At the r²SCAN level, Ag2LiMg3 (P4/mmm) shows a power reflection coefficient at 589 nm of 58.93 %, an optical constant n at 589 nm of 2.262, a 589 nm extinction coefficient of 3.375, an optical constant n at 193 nm of 0.464 and a 193 nm extinction coefficient of 1.321.
According to GGA-PBEsol, Mo4Ru3Nb2 (P-3m1) has a ΔH_f of 0.09 eV per atom.
At the GGA-PBEsol level, Au4Ga (I-42m) shows a calculated E_gap of 0.00 eV.
According to HSE, BaRbP (F-43m) has a calculated minimum direct energy gap of 1.890 eV and a median photon energy of the optical transitions of 4.333 eV.
According to AM05, InAuMg2S4 (Pmm2) has an energy relative to the I-42m ordering of 44.23 meV/atom.
At the LDA level, MgZnSiAl2 (I4mm) shows a DOS within ~0.2 eV of E_F of 0.311 states/eV per atom.
At the GGA-PBEsol level, ZnAg2Pt6 (Fmmm) ((001) plane strained biaxially by +3.6%, remaining dimensions unchanged) shows a DOS within ~0.2 eV of E_F of 1.046 states/eV per atom, a strain energy per atom of 52.85 meV/atom and a mean biaxial stress (tension positive) of 13.98 GPa.
At the LDA level, C16H12Te2 (P2_1) shows a calculated E_gap of 1.99 eV.
At the GGA-PBEsol level, Au3La4Ge (Pmm2) shows a bulk modulus K of 71 GPa.
At the HSE level, GaAl4N2As3 (I-4m2) (on the lattice of InAl4N2As3) shows a calculated E_gap of 0.00 eV.
According to MACE-MPA-0 (machine-learned potential), Cu5Co (C2/m) has a volume of 11.8 Å³ per atom.
According to M06-HF, WHfAg2O6 (R3) has a calculated E_gap of 10.65 eV.
At the HSE level, PtCoLa2C (P4/mmm) shows a volume of 20.1 Å³ per atom.
At the PBEsol+D3(BJ) level, PbSrCl6 (R-3) (remark: doubtful: it includes the strain energy of another functional's geometry) shows a ΔH_f of -1.43 eV per atom.
At the vdW-DF2 level, SiCl4 (I-43m) shows a single-crystal elastic constant C11 of 6.00 GPa, a single-crystal elastic constant C12 of 7.16 GPa and a single-crystal elastic constant C44 of 7.22 GPa.
At the GGA-PBEsol level, VCa2O4 (I4/mmm) shows a single-crystal elastic constant C13 of 108.5 GPa, a single-crystal elastic constant C33 of 261.0 GPa, a single-crystal elastic constant C44 of 84.95 GPa, a maximum spin magnetic moment on a single atom of 0.581 Bohr magnetons, a Voigt-Reuss-Hill Poisson ratio ν_VRH of 0.273 and a longitudinal sound velocity v_l (polycrystalline) of 8.353 km/s.